First-principles data

Crystal & Method & Remark & Result \\
\hline
As(01$\bar{1}$2) contact to ZrS$_{3}$ monolayer & r2SCAN+rVV10 with HSE06 band edges & this method failed a lab check: a barrier's change between two contacts, against spectra & Schottky barrier height for electrons 0.175 eV; Schottky barrier height for holes 1.849 eV \\
NbSb$_{2}$(001) grown on SrTiO$_{3}$(100) & r2SCAN+rVV10 & - & minimum atom–atom distance between film and substrate 2.09 angstrom; dipole potential step across the interface -0.12 eV \\
interface of PbZr$_{0.25}$Sn$_{0.75}$O$_{3}$ with LaScO$_{3}$ (substrate: PbZr$_{0.25}$Sn$_{0.75}$O$_{3}$(001)) & a dielectric-dependent hybrid+SOC & this method failed a lab check: barrier for electrons & ΔE$_{c}$ (LaScO$_{3}$ relative to PbZr$_{0.25}$Sn$_{0.75}$O$_{3}$) 1.683 eV \\
interface of LaSc$_{0.75}$In$_{0.25}$O$_{3}$ with LaScO$_{3}$ (substrate: GdScO$_{3}$(001)) & a dielectric-dependent hybrid+SOC & - & ΔE$_{v}$ (LaSc$_{0.75}$In$_{0.25}$O$_{3}$ relative to LaScO$_{3}$) 0.060 eV; calculated energy gap of LaSc$_{0.75}$In$_{0.25}$O$_{3}$ 6.468 eV; calculated energy gap of LaScO$_{3}$ 6.209 eV \\
P21/c As2Se3(010) on Ama2 Sr2GeSe4(100) & r2SCAN+rVV10 with HSE06 band edges & - & ΔE$_{v}$ (As$_{2}$Se$_{3}$ relative to Sr$_{2}$GeSe$_{4}$) -0.21 eV; ΔE$_{c}$ (As$_{2}$Se$_{3}$ relative to Sr$_{2}$GeSe$_{4}$) -0.87 eV \\
LaIr$_{5}$/diamond(111) & r2SCAN with HSE06 band edges & this method failed its lab check & Schottky barrier height for electrons 3.96 eV; Schottky barrier height for holes 1.34 eV \\
CoSi2 on GaN(0001) & r2SCAN with HSE06 band edges & this method failed its lab check & Schottky barrier height for electrons 0.05 eV; Schottky barrier height for holes 3.11 eV \\
crystalline Al3Ti on amorphous HfSiO4 & r2SCAN with HSE06 band edges & a learned potential made the glass; doubtful & Schottky barrier height for holes 4.752 eV \\
LiGa(111)/B(10$\bar{1}$1) & r2SCAN+rVV10 with HSE06 band edges & this method failed a lab check: a barrier's change between two metals on one substrate & Schottky barrier height for electrons 1.62 eV; Schottky barrier height for holes 0.43 eV \\
NiGe/6H-SiC(0001) & DFT-r2SCAN & - & γ$_{int}$ 1.62 J/m² \\
ZrS$_{2}$(0001) deposited on V$_{2}$MoO$_{8}$(010) & r2SCAN+rVV10 with HSE06 band edges & - & ΔE$_{v}$ (ZrS$_{2}$ relative to V$_{2}$MoO$_{8}$) 1.16 eV; ΔE$_{c}$ (ZrS$_{2}$ relative to V$_{2}$MoO$_{8}$) 0.88 eV \\
4H-SiC covered by a-Si$_{0.8}$Al$_{0.2}$O$_{1.9}$ & dielectric-dependent PBE0 & a learned potential made the glass & calculated E$_{g}$ (insulator) 8.977 eV \\
CaSe(100) grown on CaPtF$_{6}$(11$\bar{2}$0) & r2SCAN+rVV10 & - & work of separation 0.81 J/m²; minimum atom–atom distance between film and substrate 2.11 angstrom; dipole potential step across the interface -2.04 eV \\
Ru$_{2}$Si/GaP(100) & DFT-r2SCAN & - & γ$_{int}$ 0.68 J/m² \\
cubic CdSe(100) deposited on ThOS(001) & r2SCAN+rVV10 with HSE06 band edges & - & ΔE$_{v}$ (CdSe relative to ThOS) 1.16 eV; ΔE$_{c}$ (CdSe relative to ThOS) 0.70 eV \\
ScTaO$_{4}$(110) deposited on CaB$_{2}$O$_{4}$(101) & r2SCAN+rVV10 with HSE06 band edges & - & ΔE$_{v}$ (ScTaO$_{4}$ relative to CaB$_{2}$O$_{4}$) 0.89 eV; ΔE$_{c}$ (ScTaO$_{4}$ relative to CaB$_{2}$O$_{4}$) -0.54 eV \\
ScRh$_{3}$/Ga$_{2}$AsSb(110) & DFT-r2SCAN & - & γ$_{int}$ -0.07 J/m² \\
ScCu$_{2}$Ga/CdZnTe$_{2}$(001) & DFT-r2SCAN & - & γ$_{int}$ -0.01 J/m² \\
vertical MoS$_{2}$/ZrNBr heterostructure of monolayers & r2SCAN+rVV10 with HSE06 band edges & - & ΔE$_{c}$ (MoS$_{2}$ relative to ZrNBr) 0.258 eV \\
Ba$_{3}$SiO$_{5}$(112) deposited on Gd$_{2}$O$_{3}$(110) & r2SCAN+rVV10 with HSE06 band edges & 4f levels left out & ΔE$_{v}$ (Ba$_{3}$SiO$_{5}$ relative to Gd$_{2}$O$_{3}$) 1.08 eV; ΔE$_{c}$ (Ba$_{3}$SiO$_{5}$ relative to Gd$_{2}$O$_{3}$) 0.62 eV \\
TaN(10$\bar{1}$0) (P$\bar{6}$m2) grown on MoSi$_{2}$(001) & r2SCAN+rVV10 & - & work of separation 1.88 J/m²; minimum atom–atom distance between film and substrate 1.88 angstrom; V$_{CPD}$ 0.93 eV \\
HfRh/BAs(110) & r2SCAN with HSE06 band edges & this method failed its lab check & Schottky barrier height for electrons 1.56 eV; Schottky barrier height for holes 0.20 eV \\
NbIr/Ge(110) & r2SCAN with HSE06 band edges & this method failed its lab check & Schottky barrier height for electrons 0.57 eV; Schottky barrier height for holes 0.09 eV \\
GaN covered by a-Zr$_{0.8}$Be$_{0.2}$O$_{1.8}$ & dielectric-dependent PBE0 & a learned potential made the glass & calculated E$_{g}$ (insulator) 5.638 eV \\
interface between Pt(111) and SrF$_{2}$(110) (fluorite structure) & r2SCAN+rVV10 with HSE06 band edges & - & Schottky barrier height for electrons 5.07 eV \\
C$_{49}$-TiSi$_{2}$/Si(110), with Ga segregation & r2SCAN with HSE06 band edges & this method failed its lab check & Schottky barrier height for electrons 0.51 eV; Schottky barrier height for holes 0.61 eV \\
Mo(110)/BaO(100) & r2SCAN+rVV10 with HSE06 band edges & this method failed a lab check: a barrier's change between two metals on one substrate & Schottky barrier height for electrons 0.19 eV; Schottky barrier height for holes 3.03 eV \\
YAg(110) grown on BaPdS$_{2}$(110) & r2SCAN+rVV10 & this method failed a lab check: work of separation & work of separation 2.25 J/m² \\
a-Al$_{2}$O$_{3}$ covered by Ca & DFT-r2SCAN & a learned potential made the glass & work function of the metal surface exposed by separating the interface 2.807 eV \\
YCuO$_{2}$(10$\bar{1}$0) deposited on ScAl$_{3}$N$_{4}$(010) [wurtzite (11-20)] & r2SCAN+rVV10 with HSE06 band edges & - & ΔE$_{v}$ (YCuO$_{2}$ relative to ScAl$_{3}$N$_{4}$) 0.05 eV; ΔE$_{c}$ (YCuO$_{2}$ relative to ScAl$_{3}$N$_{4}$) -1.06 eV \\
Ca$_{2}$Si(100) deposited on LaOCl(001) & r2SCAN+rVV10 with HSE06 band edges & - & ΔE$_{v}$ (Ca$_{2}$Si relative to LaOCl) 5.40 eV; ΔE$_{c}$ (Ca$_{2}$Si relative to LaOCl) 0.47 eV \\
HfSiS(001)/BeSe(110) & r2SCAN+rVV10 with HSE06 band edges & this method failed a lab check: a barrier's change between two metals on one substrate & Schottky barrier height for electrons 1.90 eV; Schottky barrier height for holes 1.43 eV \\